Q: What does DFT-r2SCAN give for Se substituting for N (3-fold site) in V2SiN2S2 (P-6m2) (under -2.4% of biaxial strain in the (0001) plane (on the ordered crystal's own axes), 1 in 8)?
A: The calculated highest occupied to lowest unoccupied eigenvalue gap is 0.000 eV.

Q: What does DFT-PBE give for CsCrP2Te7 (C2, #5)?
A: The ΔEf is -0.1 eV atom⁻¹.

Task: estimate the DFT-PBE result for the (110) surface of B2 NiAl (Pm-3m) (10.1 Å film).
Answer: near-Fermi-level density of states (DOS, window half-width ≈ 0.2 eV) 0.525 states/eV per atom

Task: estimate the DFT-PBE result for the (010) surface of Ag3CuSn2 (Immm) (6.3 Å film) (remark: doubtful: it includes the strain energy of another functional's geometry).
Answer: surface energy per unit area 0.7 J m⁻²

Q: What does PET-MAD-S 1.6 (machine-learned potential) give for HfPb2Si3N8 (C2, #5) (remark: doubtful: the cell and its end members may not have kept one structure)?
A: The mixing enthalpy with respect to C2 Pb3Si3N8 and C2 Hf3Si3N8 is -19.63 meV per atom.

Task: estimate the DFT (LDA) result for Mo3TaS6Se2 (P3m1, #156).
Answer: near-Fermi-level density of states (DOS, window half-width ≈ 0.4 eV) 0.182 states/eV per atom

Task: estimate the SCC-DFTB (tight binding) result for the (001) surface of Ag (Fm-3m) (12.2 Å film).
Answer: near-Fermi-level density of states (DOS, window half-width ≈ 0.2 eV) 0.337 states/eV per atom

Task: estimate the DFT-PBEsol result for Nb at the Mo position in ReMoO6 (P4mm, #99) (1 in 4).
Answer: near-Fermi-level density of states (DOS, window half-width ≈ 0.4 eV) 0.166 states/eV per atom

Experimentally, YAlO3 (orthorhombic, Pnma) has a density of 5.35 g/cm³ (single crystal, undoped).
Q: What does DFT-r2SCAN give for YAlO3 (R-3c)?
A: The unit-cell parameter a is 5.259 Å, the cell parameter along the c axis is 12.64 Å, the crystallographic density Dx is 5.395 g/cm³, the mean nearest-neighbor separation is 1.959 Å and the shortest interatomic distance is 1.887 Å.

Q: What does vdW-DF2 give for Te at the S position (next to 1 Cd and 3 Mg) in MgCdS2 (P3m1, #156) (1 in 18) (remark: doubtful: it includes the strain energy of another functional's geometry)?
A: The ΔE_sub is 1.6 eV.

Q: What does DFT-r2SCAN give for Cu4Br3Cl (P-43m, #215)?
A: The longitudinal sound speed in the polycrystalline material is 3.610 km/s, the aggregate shear-wave velocity VS is 1.478 km/s and the θD from elastic constants is 178.5 K.

Q: What does DFT-PBE give for B4PN3 (P-43m, #215)?
A: The crystallographic density Dx is 3.262 g/cm³, the mean nearest-neighbor separation is 1.670 Å, the unit-cell parameter a is 3.897 Å, the average bond length from N to its 4 closest atoms is 1.648 Å and the average bond length from P to its 4 closest atoms is 1.818 Å.

Task: estimate the DFT-PBE result for a (0001) film of AgCu3O2 (about 12 Å thick (on the ordered crystal's own axes)).
Answer: valence band maximum below the vacuum level 5.3 eV

Q: What does DFT-PBE give for WTiN2 (P-3m1, #164)?
A: The ΔEf is -1.0 eV atom⁻¹.

Q: What does DFT-PBE give for a neutral As vacancy (site 3 of 4) in Al6PAs4Sb (P3m1) (48-atom cell, from the pure elements)?
A: The defect formation energy is 3.8 eV.

Task: estimate the vdW-DF-cx result for a neutral vacant Hf site in HfZrMo2Si2 (Pmc21, #26) (24-atom cell, from the pure elements) (remark: doubtful: it includes the strain energy of another functional's geometry).
Answer: defect formation energy 4.3 eV